{"formula": "ordered Mg0.25Cd0.25Zn0.5Se", "sg": "I-42m", "xc": "r2SCAN+rVV10 and r2SCAN", "frequency of the strongest Raman-active phonon [1/cm]": 74, "percentage contribution of the strongest mode to the total integrated Raman intensity": 40, "Raman efficiency (strongest line) [×10⁻⁹ per cm per sr]": 110, "Raman efficiency (total) [×10⁻⁹ per cm per sr]": 280, "average ion-clamped dielectric constant": 5.77}
{"formula": "B6O18ScSr6Y", "sg": "R-3", "case": "positive charge carriers (holes)", "xc": "HSE06 with spin–orbit coupling", "remark": "The holes are so heavy that they may hop rather than move in bands, which the calculation assumes", "thermoelectric power at 900 K and a carrier density of 1e+18 cm⁻³ [μV/K]": 842, "thermoelectric power at 900 K and a carrier density of 1e+19 cm⁻³ [μV/K]": 643, "thermoelectric power at 900 K and a carrier density of 1e+20 cm⁻³ [μV/K]": 445, "thermoelectric power at 900 K and a carrier density of 1e+21 cm⁻³ [μV/K]": 245}
{"formula": "AlGaMgSeTe3", "sg": "P1", "xc": "r2SCAN with spin–orbit coupling", "electrical conductivity per relaxation time σ/τ of the undoped material at 900 K [×10¹⁸ per Ω m s]": 0.00010}
{"formula": "Ta2Te", "sg": "P4/nmm", "xc": "PBEsol with spin–orbit coupling", "ρ_a(300 K) [μΩ·cm]": 96, "resistivity ρ_c at T = 300 K [μΩ·cm]": 240}
{"formula": "Ba3GeS5", "sg": "I4/mcm", "case": "evaluated at temperature T = 300 K", "xc": "r2SCAN+rVV10", "lattice thermal conductivity (κ_l) along [100] [W/(m K)]": 0.75, "κ_L,b [W/(m K)]": 0.75, "lattice thermal conductivity along the c axis [W/(m K)]": 0.85}
{"formula": "magnesium metagermanate ilmenite", "xc": "DFT (r2SCAN)", "ω_LO,max [1/cm]": 758}
{"formula": "Na4GeO4", "sg": "P-1", "case": "at 600 K", "xc": "DFT (r2SCAN)", "lattice thermal conductivity (κ_l) along [100] [W/(m K)]": 1.9, "κ_L,b [W/(m K)]": 2.0, "lattice thermal conductivity along the c axis [W/(m K)]": 2.0}
{"formula": "Ba2SrB2S6", "sg": "C2/m", "xc": "r2SCAN+rVV10", "Ba root mean square displacement (1D RMSD) at 0 K [Å]": 0.044, "Sr root mean square displacement (1D RMSD) at 0 K [Å]": 0.046, "B root mean square displacement (1D RMSD) at 0 K [Å]": 0.062, "S root mean square displacement (1D RMSD) at 0 K [Å]": 0.060}